Calculations on the gas-phase reaction [WH5]2 → 2 WH5 with a collision-limit estimate on PBE0-D3(BJ) (remark: not checked against measurements) yield a log10 of the upper-bound first-order rate constant (s⁻¹) in the high-pressure limit at 200 °C of -21.8, a log10 of the upper-bound first-order rate constant (s⁻¹) in the high-pressure limit at 300 °C of -14.7 and a log10 of the upper-bound first-order rate constant (s⁻¹) in the high-pressure limit at 400 °C of -9.6. With GGA-PBEsol, we obtain for B-doped wurtzite AlN with B on 8.33% of cation sites ((0001) film at 0% biaxial strain, one quasi-random Al44B4N48 cell, lowest unconstrained path found for polarization reversal in 48 formula units) (remark: not checked against measurements) an activation barrier for ferroelectric switching of 84.1 meV per formula unit. With r²SCAN+rVV10, we obtain for one Cu atom on free-standing monolayer 1H-MoSe2 with two neighbouring empty Se columns (at the transition state for passing through) a deformation energy of the sheet of 1.51 eV. With HSE06 on r²SCAN geometries, we obtain for an O atom (bonded to 3 In and 1 Ga at 1.87 to 2.25 Å) in low-density amorphous structure of InGaZnO4 at 4.75 grams per cubic centimetre (defect-free, quenched sample 4) (remark: such values missed their lab check; a learned potential made the glass) a ¹⁷O NMR quadrupolar coupling parameter C_Q of 2.47 MHz. With r²SCAN+rVV10, we obtain for a surface Ti atom (bonded to 5 N, and to Cl of the adsorbate; 0.1 Å below the adsorbate-free surface's top heavy atom; one of 2 alike) beside the adsorbed product of the step HfCl3* → HfCl2* + Cl* (earlier: HfCl4 dissociates at its bond to Cl) on bare TiN(100) (coverage 0.86 per nm²) (remark: the product may have lower forms) a shortest Ti–N bond of 2.04 Å, a maximum bond distance r_max(Ti–N) of 2.23 Å and a Ti–Cl(ads) bond length of 2.65 Å. With r²SCAN, we obtain for Ce-substituted Pca2₁ ZrO2, 6.25% of cation sites (clamped to the polar phase's (111) plane at +3% biaxial strain, in its own lowest orientation, one quasi-random Zr30Ce2O64 cell) (remark: not checked against measurements) a shortest cell edge in the pseudocubic setting of 5.169 Å, an intermediate axis length of the pseudocubic unit cell of 5.170 Å and a longest pseudocubic axis of 5.374 Å. With HSE06 on r²SCAN+rVV10 geometries, we obtain for a free-standing (011) film of 4 cation layers cut from polar orthorhombic (Pca21) HfO2 (polar axis c, bare) (remark: not checked against measurements; it may have no barrier to the lower form; only metastable; the k-mesh can miss a band edge) an ionization energy I at the face with positive polarization charge of 6.41 eV, an E_vac − E_VBM at the negative polar surface of 7.13 eV, an electron affinity (positive polarization face) of 1.56 eV, an EA (negative polar face) of 2.28 eV and a calculated VBM–CBM gap (counting any surface states) of 4.85 eV. Calculations on the reaction Si-N + HF → Si-F + H-N of one molecule with one Si-N bond in hydrogenated amorphous silicon nitride (a-SiN:H, 20 at.% H, Si44N62H26 supercell) (at one 1.79 Å bond picked for a low transition state, with the attacked Si bonded to 1 H and 3 N, and the leaving N to 1 H and 2 Si at angles of 109° and 136° to the bond) with r²SCAN+rVV10 (remark: the glass is a bond-switching model; the molecule falls apart with no barrier) yield a ΔZPE of reaction (vs. free molecule + bare glass) of 0.15 eV.